Calculated properties

DFT (PBEsol) run on D022 NbPd₃, shear strain of +2.4% between the [001] and [110] directions (remark: doubtful: the differences between the cells may be largely numerical noise or rounding) finished: intraband plasma frequency ωp (isotropic average) = 4.433 eV, (ρλ)_avg over directions = 13.46 10⁻¹⁶ Ω m²
DFT (PBEsol) run on rhombohedral elemental antimony finished: intraband plasma frequency ωp (isotropic average) = 2.488 eV, ħω_p,ab = 2.722 eV, ħω_p,c = 1.939 eV, (ρλ)_avg over directions = 72.82 10⁻¹⁶ Ω m², basal-plane resistivity scaling figure of merit (ρ0λ) = 63.12 10⁻¹⁶ Ω m², product of resistivity and electron mean free path along the c direction = 105.1 10⁻¹⁶ Ω m²
r2SCAN meta-GGA run on B32 LiGa finished: intraband plasma frequency ωp (isotropic average) = 1.923 eV, (ρλ)_avg over directions = 83.32 10⁻¹⁶ Ω m²
DFT (PBEsol) run on TiSb₂ (titanium diantimonide) (I4/mcm, No. 140), +0.5% biaxial strain parallel to (001) finished: intraband plasma frequency ωp (isotropic average) = 1.623 eV, ħω_p,ab = 1.527 eV, ħω_p,c = 1.799 eV, (ρλ)_avg over directions = 68.54 10⁻¹⁶ Ω m², basal-plane resistivity scaling figure of merit (ρ0λ) = 83.58 10⁻¹⁶ Ω m², product of resistivity and electron mean free path along the c direction = 50.41 10⁻¹⁶ Ω m²